At the DFT-r2SCAN level, Li_Au in BaAuCu in P-6m2, #187 (1 out of 8) shows a near-Fermi-level density of states (DOS, window half-width ≈ 0.4 eV) of 0.412 states/eV per atom.

At the TM level, Pt in Fm-3m shows a near-Fermi-level density of states (DOS, window half-width ≈ 0.4 eV) of 1.525 states/eV per atom.

At the rVV10 level, W2MoVSe8 in Pmm2, #25 shows a near-Fermi-level density of states (DOS, window half-width ≈ 0.4 eV) of 0.383 states/eV per atom.

According to DFT-r2SCAN, CmPt2 in Fd-3m, #227 has a near-Fermi-level density of states (DOS, window half-width ≈ 0.4 eV) of 0.495 states/eV per atom, a spin polarization ratio near the Fermi energy of 4.58 % and a largest single-site spin moment (m_max) of 6.596 μB.

According to r²SCAN+rVV10, a neutral Co-on-Ti antisite in TiCo2Cu in P4/mmm (32-atom cell) (remark: doubtful) has a near-Fermi-level density of states (DOS, window half-width ≈ 0.4 eV) of 0.548 states/eV per atom, a spin polarization ratio near the Fermi energy of -56.19 %, a total spin moment per cell of 12.37 μB and a largest single-site spin moment (m_max) of 2.149 μB.

According to DFT-r2SCAN, Ta_Ti in L21 TiCu2Al (1 out of 8) has a near-Fermi-level density of states (DOS, window half-width ≈ 0.4 eV) of 0.416 states/eV per atom.

At the DFT (LDA) level, Ni3AgCu4 in Pmm2 shows a near-Fermi-level density of states (DOS, window half-width ≈ 0.4 eV) of 1.007 states/eV per atom, a largest single-site spin moment (m_max) of 0.000 μB and a spin polarization ratio near the Fermi energy of -11.78 %.

According to DFT-r2SCAN, La2Pt3GaSi4 in P-4m2, #115 has a near-Fermi-level density of states (DOS, window half-width ≈ 0.4 eV) of 0.310 states/eV per atom.

At the DFT-PBEsol level, a neutral Ta-on-Ru antisite in Ta2Ru in Cmcm (36-atom cell) shows a near-Fermi-level density of states (DOS, window half-width ≈ 0.4 eV) of 0.692 states/eV per atom.

At the DFT-r2SCAN level, Ti_Zr in Zr4NbC4 in I4/m, #87 (1 out of 16) shows a near-Fermi-level density of states (DOS, window half-width ≈ 0.4 eV) of 0.401 states/eV per atom.

According to DFT-PBEsol, TaNb2W3C3 in P3m1, #156 has a near-Fermi-level density of states (DOS, window half-width ≈ 0.4 eV) of 0.356 states/eV per atom.

According to BEEF-vdW, Ti2W10AlCu3 in Fmm2, #42 has a near-Fermi-level density of states (DOS, window half-width ≈ 0.4 eV) of 0.972 states/eV per atom.